First-principles data

monoclinic Ag2Ga2SeTe3 (space group C2) by HSE06 + spin-orbit coupling => intrinsic carrier density at 600 K 1.7e+14 per cm³, intrinsic carrier density at 900 K 1.4e+16 per cm³
Nd2Cu2O5 (space group Pbam) by DFT-r2SCAN => O a-axis RMS displacement at 298 K 0.093 Å, rms vibrational amplitude of O in the b direction at 298 K 0.097 Å, root-mean-square displacement of oxygen along the c axis at 298 K 0.084 Å
triclinic Al3LiN4Sr (space group P-1), CB electrons by r²SCAN + spin-orbit coupling => Seebeck coefficient at 600 K and a carrier concentration of 1e+18 cm⁻³ -606 uV/K, Seebeck coefficient at 600 K and a carrier concentration of 1e+19 cm⁻³ -411 uV/K, Seebeck coefficient at 600 K and a carrier concentration of 1e+20 cm⁻³ -237 uV/K, Seebeck coefficient at 600 K and a carrier concentration of 1e+21 cm⁻³ -90 uV/K
Sm3CuSiS7 (space group P63) by DFT-r2SCAN => atomic volume 21 Å^3/atom
orthorhombic Al2Ba2O5 (space group Imma), CB electrons by r²SCAN + spin-orbit coupling => Seebeck coefficient at 300 K and a carrier concentration of 1e+18 cm⁻³ -400 uV/K, Seebeck coefficient at 300 K and a carrier concentration of 1e+19 cm⁻³ -210 uV/K, Seebeck coefficient at 300 K and a carrier concentration of 1e+20 cm⁻³ -68 uV/K
YTiNi (space group P4/nmm) by DFT-r2SCAN => Eliashberg coupling constant λ 0.49, partial λ of the lowest three phonon branches relative to λ_tot 36 %, T_c 0.98 K, anisotropic superconducting transition temperature 1.1 K, McMillan T_c 1.1 K, Allen-Dynes superconducting critical temperature 1.2 K
AgInS2 (space group Pna21), Ag 3d core level, reference: silver, in space group 225 by DFT-r2SCAN => E_B measured from E_VBM 367.12 eV, ΔBE -1.18 eV, initial-state contribution to the binding energy shift -2.15 eV, final-state relaxation component of ΔBE 0.97 eV
monoclinic Ca5O6V (space group C2/m) by r²SCAN+U => specific heat c at T = 300 K 0.730 kJ/(kg K)
Tl2Sr3I8 (space group C2/m) by r²SCAN+rVV10 => specific heat at constant volume at 298 K 0.190 kJ/(kg K)
trigonal ordered Mg0.2Zn0.8Te (space group P3m1) by r²SCAN+rVV10 => vibrational free energy at 50 K 24 meV atom⁻¹, vibrational free energy at 100 K 17 meV atom⁻¹, vibrational free energy at 200 K -8 meV atom⁻¹, vibrational free energy at 298 K -45 meV atom⁻¹, vibrational free energy at 600 K -201 meV atom⁻¹, vibrational free energy at 1000 K -469 meV atom⁻¹
Ca3BiO3Cl3 (space group Pnma), at 300 K by DFT-r2SCAN => intragrain lattice thermal conductivity along a for a grain size of 100 nm 0.70 W/m-K, phonon thermal conductivity in the b direction inside one 100 nm grain 0.90 W/m-K, grain-interior phonon thermal conductivity parallel to c at 100 nm grain size 0.42 W/m-K
monoclinic BeSe2Zn (space group Cm) by DFT-r2SCAN => piezoelectric stress coefficient e_33 maximized over crystal orientation 0.13 C/m2, maximum d_33 over all directions 1.2 pC/N, largest shear piezoelectric strain coefficient 2.5 pC/N, magnitude of the piezoelectric charge constant under hydrostatic pressure 0.2 pC/N, piezoelectric voltage constant g_33 maximized over crystal orientation 16.2 mV m/N, square of the maximum thickness-mode electromechanical coupling factor 0.2 %
MnP2O7 (space group P-1) by r²SCAN+U (remark: without LO-TO splitting) => highest-frequency Γ mode without LO–TO splitting 1218 cm^-1
rhombohedral Bi2Te3 by r²SCAN + spin-orbit coupling (remark: The undoped crystal's own electrons and holes change the coefficient by 10 μV/K or more up to 10¹⁹ per cm³ at 300 K, up to 10²⁰ at 600 K and up to 10²⁰ at 900 K, and the second set's often at heavier doping and lower temperature too. Those values hang on the gap, and on giving electrons and holes the same relaxation time. r2SCAN usually makes a gap too narrow. HSE06 gives these bands a gap of 0.10 eV) => a-axis electrical conductivity per relaxation time σ/τ of the undoped material at 300 K 0.91 ×10¹⁸ per Ω m s, a-axis electrical conductivity per relaxation time σ/τ of the undoped material at 600 K 4.9 ×10¹⁸ per Ω m s, a-axis electrical conductivity per relaxation time σ/τ of the undoped material at 900 K 10 ×10¹⁸ per Ω m s, intrinsic c-axis conductivity per unit relaxation time (σ_c/τ) at T = 300 K 0.23 ×10¹⁸ per Ω m s, intrinsic c-axis conductivity per unit relaxation time (σ_c/τ) at T = 600 K 1.2 ×10¹⁸ per Ω m s, intrinsic c-axis conductivity per unit relaxation time (σ_c/τ) at T = 900 K 2.6 ×10¹⁸ per Ω m s
ZnAl2Te4 (space group I-4) by r²SCAN+rVV10 => relative change in cell parameter a (%) for a relative volume change of 1% 0.35, per cent change in c-axis length for a unit-cell volume change of 1 per cent 0.29
monoclinic BaIn2O14P4 (space group C2/c) by DFT-r2SCAN => mean phonon frequency ⟨ω⟩ for Ba atoms 78 cm^-1, mean phonon frequency ⟨ω⟩ for In atoms 175 cm^-1, mean phonon frequency ⟨ω⟩ for P atoms 646 cm^-1, mean phonon frequency ⟨ω⟩ for O atoms 515 cm^-1